Computed values

| formula | system | method | remark | energy barrier for permeation from the gas phase to the highest saddle point on the most favourable path through the glass [eV] | diffusion activation energy E_D (maximum along the most favourable pathway through the glass, measured from the most stable site) [eV] |
|---|---|---|---|---|---|
| a-SiO2 after densification | one NO molecule, at one cell's bottleneck, in a ring of 9 Si and 9 O atoms, centred 2.04 Å from the nearest atom of the undisturbed glass, closest contact N to O 2.23 Å | rev-vdW-DF2 on r²SCAN+rVV10 geometries | not checked against measurements; the glass is a bond-switching model; the search can miss sites where the gas takes an electron or reacts | 1.62 | 1.71 |